Calculated properties

Crystal & Case & Functional & Result \\
\hline
reaction intermediate for cleavage of the Ta–O bond in TaO(OH)$_2$-OTaO(OH)$_2$ (Ta$_2$O$_5$ cluster model) by NH$_3$ in aqueous solution & 3 further explicit waters, etchant at 1 mol/L, a path on which the metal first binds the new group; at this point: with the bond whole and a new group other than water on the metal & B3LYP-D4/C-PCM & Ta-O distance (bond to the leaving group) 1.899 Å; Ta-N distance (new bond) 2.336 Å; angle between the new bond and the bond to the leaving group 83 degrees \\
first activated complex formed as H$_2$SO$_4$ splits the tantalum–oxygen bond of TaO(OH)$_2$-OTaO(OH)$_2$ (a cluster mimicking Ta$_2$O$_5$) in aqueous solution & 3 further explicit waters, etchant at 1 mol/L, its parts already together, a path on which the metal first binds the new group; at this point: Ta-O forms and H transfer & B3LYP-D4/C-PCM & Ta-O distance (bond to the leaving group) 1.904 Å; magnitude of the imaginary frequency 49 cm-1; Ta-O distance (forming bond) 3.179 Å; angle between the forming bond and the bond to the leaving group 75 degrees \\
the second transition state in the aqueous cleavage of the Ta-O bond of TaO(OH)2-OTaO(OH)2 (a cluster model of Ta2O5) by Cl⁻ & 3 further explicit waters, etchant at 1 mol/L, a path on which the metal first binds the new group; at this point: Ta-O breaks & B3LYP-D4/C-PCM & Ta-O distance (bond to the leaving group) 3.221 Å; magnitude of the imaginary frequency 99 cm-1 \\
gaseous TaOCl3⁺ & doublet, cation of: trichlorooxotantalum & ωB97X-D3(BJ) & Ta-O distance 1.879 Å; shortest Ta-Cl distance (center to ligand) 2.201 Å; longest Ta-Cl distance (center to ligand) 2.207 Å; smallest Cl-Ta-Cl angle 110 degrees; largest Cl-Ta-Cl angle 113 degrees; smallest Cl-Ta-O angle 105 degrees \\
homogeneous gas-phase protolytic reaction between TaCl$_5$ and HCOOH producing Ta(HCOO)Cl$_4$ and HCl & - & ωB97X-D3(BJ) & Ta-O distance (new bond in the first product) 2.17 Å; Ta-O Mayer bond order (new bond in the first product) 1.14; Hirshfeld charge on the Ta in the first product 0.64 e; H-Cl distance (new bond in the second product) 1.28 Å; H-Cl Mayer bond order (new bond in the second product) 0.99 \\